Computed values

| Compound | Symmetry | Functional | Remark | Result |
|---|---|---|---|---|
| BaSr5As3 | R-3, no. 148 | r²SCAN | the magnetic order is undecided | maximum local magnetic moment 0.12 μB; saturation magnetisation μ_0M_s 0.05 T; absolute DOS spin polarization at EF 58 % |
| Mn2CuAl | P4/mmm, no. 123 | r²SCAN | - | maximum local magnetic moment 3.64 μB; saturation magnetisation μ_0M_s 0.00 T; absolute DOS spin polarization at EF 0.00 %; E(lowest non-FM order) − E(FM) -38 meV per magnetic atom |
| La6VN | P4/nmm | r²SCAN | - | maximum local magnetic moment 0.59 μB; saturation magnetisation μ_0M_s 0.00 T; absolute DOS spin polarization at EF 0.00 % |
| LaMnSbTe | P4/nmm, no. 129 | r2SCAN+rVV10 | - | maximum local magnetic moment 4.18 μB; saturation magnetisation μ_0M_s 0.00 T; absolute DOS spin polarization at EF 0.00 %; E(lowest non-FM order) − E(FM) -145 meV per magnetic atom |
| FeInO3 | C2/m, no. 12 | r²SCAN | - | maximum local magnetic moment 3.62 μB; saturation magnetisation μ_0M_s 0.00 T; E(lowest non-FM order) − E(FM) -189 meV per magnetic atom |
| LaF | P321 | r2SCAN+rVV10 | the magnetic order is undecided | maximum local magnetic moment 0.06 μB; saturation magnetisation μ_0M_s 0.01 T; absolute DOS spin polarization at EF 2 % |
| MnCoNi2Ge2 | P-3m1, no. 164 | r²SCAN | - | maximum local magnetic moment 3.66 μB; saturation magnetisation μ_0M_s 0.00 T; absolute DOS spin polarization at EF 0.00 %; E(lowest non-FM order) − E(FM) -47 meV per magnetic atom |
| Ba2TaO5 | Immm, no. 71 | r²SCAN | - | maximum local magnetic moment 0.23 μB; saturation magnetisation μ_0M_s 0.07 T; absolute DOS spin polarization at EF 100 %; E(lowest non-FM order) − E(FM) 4 meV per magnetic atom |